- 5-layer stack of H-MoTe2 in AbA BcB AbA CaC AbA stacking, sites labeled bottom to top, uppercase for anions and lowercase for cations: optB86b-vdW (remark: not checked against measurements; sensitive to the choice of valence shells) interlayer binding energy (per interface) 24.93 meV/Å²